When half-Heusler TiIrAs (temperature: 300) is calculated with r2SCAN, the relative weight of four-phonon processes in the scattering of heat-conducting phonons at 300 K (r2SCAN Boltzmann transport) is 3 % and the cutoff MFP giving half of the total lattice thermal conductivity at 300 K by the BTE with the r2SCAN meta-GGA is 84.3 nm. We ran r2SCAN on Zr(SeO3)2 (P2_1) and found that its optical dielectric constant is 3.50, its lowest zone-center optical phonon frequency is 39 1/cm, its maximum zone-center phonon frequency with LO-TO splitting is 937 1/cm and its average frequency of the IR-active modes is 208 1/cm.